Simulation summary

Formula; Space group; Case; Theory; DOS within ~0.4 eV of EF [states/eV per atom]
AuCu; R-3m; Cd substituting for Au, 1 in 16; DFT-PBEsol; 0.313
silver trifluoride (AgF3); No. 62; -; DFT-r2SCAN; 0.273